Simulation summary

When CsKNa2Se2 (cesium potassium sodium selenide) in P4mm, tetragonal is calculated with r²SCAN+rVV10, the electron band mass is 0.28 m_0.
When alpha-cesium fluorosulfite in Pnma, orthorhombic is calculated with r2SCAN meta-GGA, the electron band mass is 4.80 m_0.